First-principles data

At the PET-OMAD-S (machine-learned potential) level, AgPdAl2 in #225 shows a shear modulus (Hill average) of 27.97 GPa, a Young's modulus (Hill average) of 78.20 GPa, an elastic constant C11 of 137.4 GPa, an elastic constant C12 of 122.6 GPa, an elastic constant C44 of 62.15 GPa and a Poisson's ratio (Hill average) of 0.398.
According to PET-OMAD-S (machine-learned potential), In2GaSbAs2 in #156 has a shear modulus (Hill average) of 23.40 GPa, a Young's modulus (Hill average) of 60.66 GPa, an elastic constant C11 of 80.76 GPa, an elastic constant C12 of 31.81 GPa, an elastic constant C13 of 30.85 GPa and an elastic constant C33 of 99.31 GPa.
At the MACE-MPA-0 (machine-learned potential) level, Hf3ZrO8 in P2/m shows a shear modulus (Hill average) of 98.15 GPa, a Young's modulus (Hill average) of 254.0 GPa, a Poisson's ratio (Hill average) of 0.294, a longitudinal speed of sound in a polycrystal of 6.439 km/s, a transverse speed of sound in a polycrystal of 3.480 km/s and an elastic Debye temperature of 493.2 K.
When Al (Fm-3m) is measured, the shear modulus is 26 GPa (fcc), the Young's modulus is 69 GPa (293 K), the C11 is 108 GPa (fcc, single crystal, 298 K), the C12 is 62 GPa (fcc, single crystal, 298 K) and the C44 is 28 GPa (fcc). According to MACE-MPA-0 (machine-learned potential), Al in Fm-3m has a shear modulus (Hill average) of 27.56 GPa, a Young's modulus (Hill average) of 74.33 GPa, an elastic constant C11 of 115.0 GPa, an elastic constant C12 of 65.05 GPa and an elastic constant C44 of 29.42 GPa.